Computed values

GeSi2C3 (#119); PET-OMat-S (machine-learned potential); lowest Γ-point phonon frequency excluding acoustic modes (imaginary reported as negative): 232.6 cm^-1
Ti6CN5 (C2/m), +1.5% biaxial strain in the (100) plane; PET-OMat-S (machine-learned potential); energy relative to the unstrained structure: 6.975 meV per atom; avg. in-plane stress (+ = tension): 7.587 GPa
InNbP2I2 (#10); PBE+D3(BJ); volume: 25.9 Å^3/atom
B2 MnZn (#221), -3.6% biaxial strain in the (001) plane; GGA-PBE; density of electronic states g(E) within roughly 0.4 eV on either side of the Fermi level: 0.630 states/eV per atom; maximum spin magnetic moment on a single atom: 3.358 μ_B; energy relative to the unstrained structure: -0.129 meV per atom; avg. in-plane stress (+ = tension): -0.034 GPa; vs expt.: unstrained Mn0.50Zn0.50 (alloy, β1, CsCl type, Pm-3m): ordered moment 3.4 μB (for Mn, canted, total Mn moment, neutron diffraction)